trigonal Cd4STe3 (P3m1, #156)
functional: PBEsol+U
volume: 31.8 Å³ per atom